Crystal; System; Functional; Remark; Result
HCOOH on amorphous HfO2 with 6.7 OH/nm²; molecular adsorbate, areal density 0.84 nm⁻²; r2SCAN+rVV10; "not checked against measurements; one small patch, and a learned potential made the glass; at best metastable, as a reacted form is lower in r2SCAN+rVV10"; Ead (negative values indicate attraction to the surface) -1.24 eV
NH3 adsorbed on bare α-Al2O3(1-102); coverage 0.82 per nm², intact; ωB97M-V//r2SCAN+rVV10; -; Ead (negative values indicate attraction to the surface) -1.72 eV
SiH4 adsorbed on Ru(10-11); -; rev-vdW-DF2; "this method missed its lab check; some starts fell apart, so it may be short-lived"; adsorption energy, with more negative values meaning stronger binding -2.22 eV
SiH3(NiPr2) adsorbed on a bare NiSi(010) slab, Pnma convention with the shortest lattice constant along b; molecular adsorbate, areal density 0.89 nm⁻²; vdW-DF2; "not checked against measurements; the thin slab distorts; the surface is metastable, as it has a lower form"; Ead (negative values indicate attraction to the surface) -0.60 eV
B2H6 adsorbed on Si-CH3-terminated a-SiO2 (4.1 Si-CH3 nm⁻²); molecular adsorbate, areal density 0.69 nm⁻²; HSE06-D3//r2SCAN+rVV10; "not checked against measurements; one small patch, and a learned potential made the glass"; Ead (negative values indicate attraction to the surface) -0.40 eV
Zr(NMe2)4 adsorbed on Si0.5Ge0.5(100)-(2×1), with one H on each dimer atom; molecular adsorbate, areal density 0.82 nm⁻²; r2SCAN+rVV10; "not checked against measurements; one random arrangement of the alloy"; Ead (negative values indicate attraction to the surface) -0.69 eV
Si-terminated hexagonal MoSi2(10-11) with adsorbed MoO2Cl; -; rev-vdW-DF2; this method missed its lab check; "adsorption energy, with more negative values meaning stronger binding -4.77 eV; E_form using solid Mo and HCl, H2O and H2 gases as references -2.99 eV"
SiH4 adsorbed on the (0001) face of β-Si3N4 carrying 6.0 × 10¹⁴ cm⁻² NH2 and 6.0 × 10¹⁴ cm⁻² NH; molecular adsorbate, areal density 0.67 nm⁻²; rev-vdW-DF2//r2SCAN+rVV10; not checked against measurements; Ead (negative values indicate attraction to the surface) -0.18 eV
MoO2Cl on O/Mo(110) at an O precoverage of 8.0 atoms/nm²; surface cell area 1.12 nm²; r2SCAN+rVV10//rev-vdW-DF2; "the same calculation in rev-vdW-DF2 missed its lab check on clean surfaces; the layer rearranges into a higher form than its reference, and a lower one may exist"; adsorption energy, with more negative values meaning stronger binding -4.53 eV
Si(OEt)4 adsorbed on bare Rh(111); molecular adsorbate, areal density 1.01 nm⁻²; r2SCAN+rVV10; this method missed its lab check; Ead (negative values indicate attraction to the surface) -1.88 eV
adsorbed O2 on Ir(111); -; r2SCAN+rVV10//rev-vdW-DF2; the same calculation in rev-vdW-DF2 missed its lab check; "adsorption energy, with more negative values meaning stronger binding -1.55 eV; formation energy relative to H2O(g) and H2(g) 3.42 eV"
2,2,6,6-tetramethyl-3,5-heptanedione (enol) adsorbed on Si(100)-(2×1), with one OH and one H on each dimer, and every OH on the same side of the row; molecular adsorbate, areal density 0.42 nm⁻²; r2SCAN+rVV10; not checked against measurements; Ead (negative values indicate attraction to the surface) -0.84 eV
H2S adsorbed on Ge(111), with one H on each top Ge atom; coverage 0.80 per nm², intact; ωB97M-V//r2SCAN+rVV10; not checked against measurements; Ead (negative values indicate attraction to the surface) -0.14 eV
HCl on Al-terminated RuAl(100); -; rev-vdW-DF2; this method missed its lab check; adsorption energy, with more negative values meaning stronger binding -0.30 eV
Hf(OMe)4 adsorbed on hydroxylated anatase TiO2(001), with 4.7 terminal OH per nm²; molecular adsorbate, areal density 0.78 nm⁻²; rev-vdW-DF2//r2SCAN+rVV10; "not checked against measurements; the real surface's reconstruction is left out; counts from the monomer, though the vapour can be largely dimers"; Ead (negative values indicate attraction to the surface) -2.03 eV
HNMe2 adsorbed on bare MgO(100); molecular adsorbate, areal density 0.71 nm⁻²; r2SCAN+rVV10; -; Ead (negative values indicate attraction to the surface) -0.85 eV